Simulation summary

Compound; Space group; Functional; Result
CaZn; Cmcm, #63; phonons alone in r²SCAN, at 300 K; r2SCAN electron mean free path at 300 K 7.1 nm
Na3Cu4Se4; C2/m, #12; r²SCAN+rVV10; "smallest unscreened plasma frequency for any polarisation direction 0.30 eV; free-carrier plasma frequency along the direction where it is highest 3.97 eV; rms Fermi velocity 3.58 10⁵ m/s; resistivity × mean free path (ρλ) 37.1 10⁻¹⁶ Ω m²; resistivity–mean free path product along the most favorable axis 12.7 10⁻¹⁶ Ω m²; spin polarization P of the electric current (P < 0 for minority spin) 0.0 %"